{"compound": "antifluorite Mg2Ge", "system": "Ge_i^×, 24 atoms/cell", "method": "PBEsol", "largest shift of a host atom [Å]": 0.066}
{"compound": "ReO3-type AlF3", "system": "Li_i^×, 32 atoms/cell", "method": "r2SCAN", "largest shift of a host atom [Å]": 0.060}
{"compound": "NaSnP", "space_group": "P63mc, hexagonal", "system": "P_i^×, 24 atoms/cell", "method": "r2SCAN", "largest shift of a host atom [Å]": 0.396}
{"compound": "Ba2ScTaO6", "space_group": "P4/mmm, tetragonal", "system": "H_i^×, 30 atoms/cell", "method": "PBE", "largest shift of a host atom [Å]": 0.090}
{"compound": "Al3P2As", "space_group": "Imm2, orthorhombic", "system": "Li_i^×, 30 atoms/cell", "method": "r2SCAN", "largest shift of a host atom [Å]": 0.071}
{"compound": "Sr3CaHF7", "space_group": "Amm2, orthorhombic", "system": "Ca_i^×, 24 atoms/cell", "method": "PBEsol", "largest shift of a host atom [Å]": 0.310}
{"compound": "AgBiS2", "space_group": "R-3m, rhombohedral", "system": "Ag_i^×, 28 atoms/cell", "method": "PBEsol", "largest shift of a host atom [Å]": 0.431}
{"compound": "ordered W0.5Mo0.5O2", "space_group": "P-6m2, hexagonal", "system": "W_i^×, 24 atoms/cell", "method": "PBE+D3(BJ)", "largest shift of a host atom [Å]": 0.216}
{"compound": "InGa2AlO6", "space_group": "R3", "system": "neutral Ga interstitial, 40-atom cell", "method": "PBE", "largest shift of a host atom [Å]": 1.398}
{"compound": "antifluorite K2O", "space_group": "Fm-3m", "system": "neutral Cu interstitial, 48-atom cell", "method": "r2SCAN", "largest shift of a host atom [Å]": 1.426}
{"compound": "FeCr2O4", "space_group": "Fd-3m", "system": "neutral Li interstitial, 28-atom cell", "method": "PBEsol", "largest shift of a host atom [Å]": 0.912}
{"compound": "cubic BAs", "space_group": "F-43m, cubic", "system": "As_i^×, 32 atoms/cell", "method": "PBE", "largest shift of a host atom [Å]": 1.107}
{"compound": "fluorite-type CoSi2", "system": "N_i^×, 48 atoms/cell", "method": "PBEsol", "remark": "doubtful: a reported test of magnetic order or of stability may not show what is said of it", "largest shift of a host atom [Å]": 1.490}
{"compound": "BeSiP2", "space_group": "R3m, rhombohedral", "system": "P_i^×, 52 atoms/cell", "method": "PBEsol", "largest shift of a host atom [Å]": 0.187}
{"compound": "Cs2AgInBr6", "space_group": "I4/mmm, tetragonal", "system": "H_i^×, 30 atoms/cell", "method": "PBE", "largest shift of a host atom [Å]": 0.722}
{"compound": "ordered HfS0.5SeTe0.5", "space_group": "P3m1, trigonal", "system": "Hf_i^×, 24 atoms/cell", "method": "r²SCAN+D3(BJ)", "largest shift of a host atom [Å]": 2.719}